TaNi3 (100) in Pmmn (4.3 Å slab) was studied in DFT-PBE, where its mean distance to the closest neighbouring atom equals 2.455 angstrom, its slab thickness d between the centres of the outermost atoms equals 2.230 angstrom and its shortest nearest-neighbor distance equals 2.452 angstrom.
CaMoS2Cl (100) in I-4m2 (7.6 Å slab) was studied in DFT (LDA), where its mean distance to the closest neighbouring atom equals 2.406 angstrom, its slab thickness d between the centres of the outermost atoms equals 7.584 angstrom and its shortest nearest-neighbor distance equals 2.276 angstrom.
A nanosheet of NbSnPtSe5S was studied in DFT-PBEsol, where its mean distance to the closest neighbouring atom equals 2.523 angstrom, its thickness d from the bottommost to the topmost atom equals 3.346 angstrom, its lattice parameter a equals 3.613 angstrom, its b equals 18.39 angstrom, its mean interatomic distance between sulfur and its 3 nearest neighbouring atoms equals 2.444 angstrom and its mean interatomic distance between selenium and its 3 nearest neighbouring atoms equals 2.622 angstrom.
wurtzite CdTe (10-10) (7.9 Å slab) was studied in DFT-PBEsol, where its mean distance to the closest neighbouring atom equals 2.750 angstrom, its slab thickness d between the centres of the outermost atoms equals 5.888 angstrom and its shortest nearest-neighbor distance equals 2.708 angstrom.
Within DFT-PBE, In3Ga2P3As2 (100) in Imm2 (8.3 Å slab) is found to have a mean distance to the closest neighbouring atom of 2.490 angstrom, a slab thickness d between the centres of the outermost atoms of 7.111 angstrom and a shortest nearest-neighbor distance of 2.354 angstrom.
Within DFT-PBE, GaSe (10-10) in P6_3/mmc (13.3 Å slab) is found to have a mean distance to the closest neighbouring atom of 2.711 angstrom, a slab thickness d between the centres of the outermost atoms of 12.06 angstrom and a shortest nearest-neighbor distance of 2.649 angstrom.
Within DFT-r2SCAN, Cd4ZnTe5 (11-20) in R3m (6.8 Å slab) is found to have a mean distance to the closest neighbouring atom of 2.738 angstrom, a slab thickness d between the centres of the outermost atoms of 5.050 angstrom and a shortest nearest-neighbor distance of 2.585 angstrom.
The (11-20) surface of AgCuAl2O4 in P-6m2 (5.8 Å film) was studied in DFT-PBE, where its mean distance to the closest neighbouring atom equals 1.856 angstrom, its slab thickness d between the centres of the outermost atoms equals 4.662 angstrom and its shortest nearest-neighbor distance equals 1.778 angstrom.